Task: estimate the HSE06 result for an O-on-P substitution in InP (charge 0, spin 1/2, about Td symmetry, nucleus: P with 4 In at 2.55 to 2.58 Å, 4.09 Å from the atom with the most spin, mean of 12 alike) (remark: the isotropic part lacks core polarization).
Answer: ³¹P principal hyperfine coupling constant (smallest in magnitude) 43.8 MHz, ³¹P hyperfine parameter A_yy (principal value of intermediate magnitude) 44.7 MHz and strongest principal phosphorus-31 hyperfine coupling 62.1 MHz

Q: What does HSE06 give for a P-on-Si substitution neighboring a vacant Si site in 4H-SiC (P63mc) (4H polytype, charge -1, spin 1, on the hexagonal site of Si and the quasi-cubic site of Si, about Cs symmetry, nucleus: P with 4 C at 1.69 to 1.86 Å, part of the defect, 3.73 Å from the atom with the most spin) (remark: the isotropic part lacks core polarization)?
A: The ³¹P principal hyperfine coupling constant (smallest in magnitude) is -0.52 MHz, the ³¹P hyperfine parameter A_yy (principal value of intermediate magnitude) is -1.66 MHz and the strongest principal phosphorus-31 hyperfine coupling is -2.33 MHz.

Q: What does HSE06 give for a vacancy of P in zinc-blende GaP (F-43m) (charge 0, spin 1/2, about Cs symmetry, nucleus: P with 4 Ga at 2.35 to 2.37 Å, 2.35 Å from the atom with the most spin, mean of 2 alike) (remark: this charge is never the stable one; the isotropic part lacks core polarization)?
A: The ³¹P principal hyperfine coupling constant (smallest in magnitude) is 65.0 MHz, the ³¹P hyperfine parameter A_yy (principal value of intermediate magnitude) is 67.2 MHz and the strongest principal phosphorus-31 hyperfine coupling is 102 MHz.

Task: estimate the HSE06 result for a P-on-Si substitution in beta-Si3N4 (charge 0, spin 1/2, about C1 symmetry, nucleus: P with 4 N at 1.67 to 1.81 Å, part of the defect and with the most spin) (remark: this charge is never the stable one; the isotropic part lacks core polarization).
Answer: ³¹P principal hyperfine coupling constant (smallest in magnitude) 593 MHz, ³¹P hyperfine parameter A_yy (principal value of intermediate magnitude) 594 MHz and strongest principal phosphorus-31 hyperfine coupling 962 MHz